First-principles data

Task: estimate the r2SCAN+rVV10 result for Ba4Si3Br2 (P2_1/c, monoclinic).
Answer: electron effective mass for density of states calculations 6.6 m0, effective density of states at the conduction band edge at 300 K 4.3e+20 cm⁻³, energy separation between the two lowest conduction bands 0.00 eV, valence-band hole effective mass 1.3 m0, density-of-states mass m_d* for holes 2.4 m0 and effective density of states at the valence band edge at 300 K 9.3e+19 cm⁻³

Q: What does r²SCAN give for Tl2CdF8 (C2/m, monoclinic)?
A: The electron effective mass for density of states calculations is 0.45 m0, the effective density of states at the conduction band edge at 300 K is 7.5e+18 cm⁻³, the energy separation between the two lowest conduction bands is 2.88 eV, the valence-band hole effective mass is 3.6 m0, the density-of-states mass m_d* for holes is 7.3 m0 and the effective density of states at the valence band edge at 300 K is 5e+20 cm⁻³.

Task: estimate the r2SCAN+rVV10 result for BiTeSe (C2/m, monoclinic).
Answer: electron effective mass for density of states calculations 1.2 m0, effective density of states at the conduction band edge at 300 K 3.4e+19 cm⁻³, energy separation between the two lowest conduction bands 0.45 eV, valence-band hole effective mass 0.18 m0, density-of-states mass m_d* for holes 0.47 m0 and effective density of states at the valence band edge at 300 K 8e+18 cm⁻³

Task: estimate the r²SCAN result for SrCaCr2O8 (I-4m2).
Answer: electron effective mass for density of states calculations 1.5 m0, effective density of states at the conduction band edge at 300 K 4.5e+19 cm⁻³, energy separation between the two lowest conduction bands 0.30 eV, valence-band hole effective mass 5.3 m0, density-of-states mass m_d* for holes 6.7 m0 and effective density of states at the valence band edge at 300 K 4.3e+20 cm⁻³